Simulation summary

[r²SCAN, from the optical spectrum] Mg2Ni3Zn in P6_3/mmc: Drude plasma energy ħω_p = 4.22 eV
[r²SCAN, from the optical spectrum] B2 FeCo: Drude plasma energy ħω_p = 7.16 eV